Simulation summary

Ge1 Mg2 O6 Sn1 (R3, #146) | RPBE | hole effective mass (harmonic mean over directions): 2.320 m_e
ordered Ga0.25Al0.75N (P-4m2, #115), 5 GPa | PBEsol+D3 | average volume per atom: 10.5 Å³/atom
In2 N4 Sc1 Y1 (Fmmm, #69) | GLLB-SC | effective mass of electrons: 0.22 m_e
cubic CsPbF3 (Pm-3m, #221), uniaxially strained by +1% along [001] | mBJ | calculated smallest valence-to-conduction band gap at the same k-point: 3.952 eV
Mg1 O3 Zn2 (C2/m, #12), C2/m ordering, 50% unlike pairs | DFT-PBEsol | enthalpy of formation: -1.83 eV per atom
Hf1 Se4 Sn1 (P-3m1, #164) | PBE+D3(BJ) | average volume per atom: 25.0 Å³/atom
Cu1 H2 Na1 S2 (Pccm, #49), +1% biaxial strain parallel to (010) | HSE03 | calculated smallest valence-to-conduction band gap at the same k-point: 2.838 eV
Sr2Ga3Al5 (P2), -1.2% uniaxial strain along [001] | DFT-PBEsol | DOS within ~0.2 eV of EF: 0.228 states/eV per atom | E_strain: 0.908 meV atom⁻¹ | uniaxial stress σ (positive in tension): -1.117 GPa
Ca1 Hf1 Rb2 Se4 (C2/m, #12) | DFT-PBEsol | average volume per atom: 28.3 Å³/atom
Al1 Ga2 In3 P6 (P3m1, #156) | PET-OMat-S+D3(BJ) (machine-learned potential) | C44: 31.06 GPa | VRH Poisson's ratio: 0.281 | empirical Vickers hardness estimate: 5.557 GPa | longitudinal wave speed cL in a polycrystal: 5.351 km/s | polycrystalline shear wave velocity: 2.952 km/s | Debye temperature from elastic wave velocities: 345.2 K
Br3 Cs2 I3 Sn2 (Pmmm, #47), +1.5% biaxial strain parallel to (001) | DFT-PBE (remark: doubtful) | E_strain: 2.657 meV atom⁻¹
Co5Pd3Si2Ge2 (Pmm2), at 4.5 GPa | DFT-PBE | DOS within ~0.4 eV of EF: 0.767 states/eV per atom | spin polarization around the Fermi energy: -16.81 % | highest spin moment of any atom: 0.594 Bohr magnetons
O3 Sn1 Zn1 (P2/c, #13) | MACE-MPA-0+D3(BJ) (machine-learned potential) | Hill shear modulus: 40.82 GPa | VRH Young's modulus: 111.0 GPa | VRH Poisson's ratio: 0.359 | longitudinal wave speed cL in a polycrystal: 5.236 km/s | polycrystalline shear wave velocity: 2.454 km/s | Debye temperature from elastic wave velocities: 365.7 K
C2 Pb1 Ti4 Zn1 (P-6m2, #187), uniaxially strained by -3% along [11-20] | DFT-PBE | average volume per atom: 14.6 Å³/atom
hexagonal diamond Si (P63/mmc), -1% uniaxial strain along [1-100] | PW91 | E_strain: 1.074 meV atom⁻¹ | uniaxial stress σ (positive in tension): -1.672 GPa
cubic SrHfO3, uniaxially strained by -0.8% along [110] | DFT-PBEsol | calculated E_gap: 3.70 eV [experiment: unstrained SrHfO3 (cubic perovskite, Pm-3m): band gap = 6.1 eV]